When Y-substituted ZnO (P63mc, Zn-site dopant fraction 6.25%, dopant concentration 2.6×10²¹ cm⁻³) (neutral dopants in a periodic supercell, undoped r2SCAN lattice parameters, without SOC) is calculated with HSE06 on r²SCAN geometries (remark: not checked against measurements), the ε<sub>F</sub> − ε<sub>c</sub> for rigid undoped-host bands at matched electron concentration is 1.760 eV and the g(E<sub>F</sub>) of the undoped host in the rigid-band model at equal electron concentration is 3.1e+21 per eV per cm³.

We ran TASK on r²SCAN geometries on 4H-SiC (P63mc) with As on 0.781% of the C sites (3.8×10²⁰ cm⁻³) (periodic array of neutral dopants, site beside 4 Si (hexagonal), at the undoped r2SCAN lattice, site symmetry 3m, no spin-orbit coupling) (remark: not checked against measurements; another form is close in energy, and other methods may prefer it) and found that its ε<sub>F</sub> − ε<sub>c</sub> for the undoped host with a jellium background at matched electron concentration is 0.246 eV.

We ran r²SCAN on SnO2 (P42/mnm) with Mo on 3.12% of the Sn sites (8.6×10²⁰ cm⁻³) (periodic array of neutral dopants, at the undoped r2SCAN lattice, no spin-orbit coupling) (remark: not checked against measurements; dopant states pin the Fermi level, so the carrier count is an estimate) and found that its Fermi level relative to the conduction band minimum is 0.285 eV.

When antimony-doped 4H-SiC (P6_3mc) with [Sb_Si] = 3.8×10²⁰ cm⁻³ (0.781% of that sublattice) (uncharged dopants in a regular array, each on a hexagonal site next to 4 carbon atoms, r2SCAN lattice as before doping, 3m symmetry at the dopant, SOC ignored) is calculated with LAK on r²SCAN geometries (remark: not checked against measurements; another form is close in energy, and other methods may prefer it), the Fermi level relative to the conduction band minimum is 0.205 eV.

When Hf-doped ZnO (P63mc, 1.39% of Zn sites substituted, 5.9×10²⁰ cm⁻³) (neutral dopants in a periodic supercell, undoped r2SCAN lattice parameters, without SOC) is calculated with r²SCAN (remark: not checked against measurements), the ε<sub>F</sub> − ε<sub>c</sub> for the undoped host with a jellium background at matched electron concentration is 1.222 eV.

We ran HSE06 on r²SCAN geometries on the P42/mnm phase of SnO<sub>2</sub> in which tantalum substitutes for 3.12% of the tin atoms (8.6×10²⁰ dopants per cm³) (neutral dopants in a periodic supercell, undoped r2SCAN lattice parameters, without SOC) (remark: not checked against measurements; the Fermi level is uncertain) and found that its Fermi level relative to the conduction band minimum is 1.118 eV.

We ran r²SCAN on InAs (F-43m) with Si on 3.12% of the In sites (5.6×10²⁰ cm⁻³) (periodic array of neutral dopants, at the undoped r2SCAN+rVV10 lattice, no spin-orbit coupling) (remark: not checked against measurements; the sampled k-points may miss some valleys) and found that its ε<sub>F</sub> − ε<sub>c</sub> for the undoped host with a jellium background at matched electron concentration is 1.312 eV.

When 4H-SiC (P63mc) with P on 2.78% of the Si sites (1.3×10²¹ cm⁻³) (periodic array of neutral dopants, site beside 4 C (quasi-cubic), at the undoped r2SCAN lattice, site symmetry 3m, no spin-orbit coupling) is calculated with r²SCAN (remark: not checked against measurements; another form is close in energy, and other methods may prefer it), the ε<sub>F</sub> − ε<sub>c</sub> for the undoped host with a jellium background at matched electron concentration is 0.379 eV.

We ran r²SCAN on InGaZnO<sub>4</sub> (space group R3m) doped with 1.4×10²¹ cm⁻³ Nb on 11.1% of the Ga sites (gallium and zinc occupying different crystal layers, neutral dopant superlattice, r2SCAN cell parameters of the undoped host, site symmetry m (C<sub>s</sub>), SOC excluded) (remark: not checked against measurements; another form is close in energy, and other methods may prefer it) and found that its Fermi level relative to the conduction band minimum is 1.268 eV.

When ZnO (P63mc) with Br on 2.78% of the O sites (1.2×10²¹ cm⁻³) (periodic array of neutral dopants, at the undoped r2SCAN lattice, no spin-orbit coupling) is calculated with LAK on r²SCAN geometries (remark: not checked against measurements), the ε<sub>F</sub> − ε<sub>c</sub> for the undoped host with a jellium background at matched electron concentration is 1.185 eV.

We ran TASK on r²SCAN geometries on the P42/mnm phase of SnO<sub>2</sub> in which tungsten substitutes for 3.12% of the tin atoms (8.6×10²⁰ dopants per cm³) (neutral dopants in a periodic supercell, undoped r2SCAN lattice parameters, without SOC) (remark: not checked against measurements; the Fermi level is uncertain; dopant states pin the Fermi level, so the carrier count is an estimate) and found that its Fermi level relative to the conduction band minimum is 0.752 eV.

We ran LAK on r²SCAN geometries on SiGe (space group F-43m) doped with 8.7×10²⁰ cm⁻³ P occupying 3.7% of the Ge sublattice (ordered-alloy model without spin-orbit coupling, periodic arrangement of neutral dopant atoms, undoped bulk r2SCAN cell dimensions) (remark: not checked against measurements) and found that its ε<sub>F</sub> − ε<sub>c</sub> for the undoped host with a jellium background at matched electron concentration is 0.252 eV.

We ran TASK on r²SCAN geometries on zinc-blende SiC (3C, F-43m) with 3.12% Bi substitution on the Si sublattice (1.5×10²¹ dopants/cm³) (neutral dopants in a periodic supercell, undoped r2SCAN lattice parameters, without SOC) (remark: not checked against measurements) and found that its ε<sub>F</sub> − ε<sub>c</sub> for rigid undoped-host bands at matched electron concentration is 0.688 eV and its g(E<sub>F</sub>) of the undoped host in the rigid-band model at equal electron concentration is 3.7e+21 per eV per cm³.

We ran r²SCAN on 3C-SiC (F-43m) with Sb on 3.7% of the Si sites (1.8×10²¹ cm⁻³) (periodic array of neutral dopants, at the undoped r2SCAN lattice, no spin-orbit coupling) (remark: not checked against measurements) and found that its Fermi level relative to the conduction band minimum is 0.707 eV.

We ran r²SCAN on Hf-substituted ZnO (P63mc, Zn-site dopant fraction 6.25%, dopant concentration 2.6×10²¹ cm⁻³) (neutral dopants in a periodic supercell, undoped r2SCAN lattice parameters, without SOC) (remark: not checked against measurements) and found that its Fermi level relative to the conduction band minimum is 2.329 eV.

We ran TASK on r²SCAN geometries on SiGe (space group F-43m) doped with 3.7×10²⁰ cm⁻³ P occupying 1.56% of the Ge sublattice (ordered-alloy model without spin-orbit coupling, periodic arrangement of neutral dopant atoms, undoped bulk r2SCAN cell dimensions) (remark: not checked against measurements) and found that its ε<sub>F</sub> − ε<sub>c</sub> for the undoped host with a jellium background at matched electron concentration is 0.148 eV.